1. Tl$_{3}$MoO$_{4}$(HTeO$_{3}$)·2H$_{2}$O (No. 1): HSE06 hybrid DFT computed least direct gap 4.04 eV, computed band gap with spin-orbit coupling 3.89 eV
2. SrNi$_{2}$ (No. 191), element: Ni: r2SCAN meta-GGA mean screening shift of Ni 2p3/2 -0.24 eV
3. orthorhombic calcium chloride (No. 58): r2SCAN+rVV10 lattice thermal conductivity in its worst direction at 300 K by the Boltzmann equation in r2SCAN 2.23 W/(m K), share of the lattice thermal conductivity that is tunnelling between modes in r2SCAN with dispersion forces at 300 K 9 %, mean width of the phonons, as a share of their frequency, in r2SCAN with dispersion forces at 300 K 3.2 %, ratio of the best direction's lattice thermal conductivity to the worst's at 300 K by the Boltzmann equation in r2SCAN 1.24, free path beyond which half of the heat is carried at 300 K by the Boltzmann equation in r2SCAN 6.0 nm, mean lattice thermal conductivity with one isotope of each element at 300 K by the Boltzmann equation in r2SCAN 2.57 W/(m K)
4. Tl$_{2}$HgBr$_{4}$ (No. 123): r2SCAN meta-GGA volume 31.7 Å³/atom